{"formula": "K2PtF6", "sg": "Fm-3m", "xc": "r²SCAN+rVV10", "total magnetic moment per atom [Bohr magnetons per atom]": 0.00}
{"formula": "sodium pentafluorotellurate(IV)", "sg": "Cm", "xc": "DFT (r2SCAN)", "total magnetic moment per atom [Bohr magnetons per atom]": 0.00}
{"formula": "vanadium chromium boride (V₃CrB₄)", "sg": "Amm2", "xc": "DFT (r2SCAN)", "total magnetic moment per atom [Bohr magnetons per atom]": 0.00}
{"formula": "Li₃(SO₄)F", "sg": "P4/nmm", "xc": "DFT (r2SCAN)", "total magnetic moment per atom [Bohr magnetons per atom]": 0.00}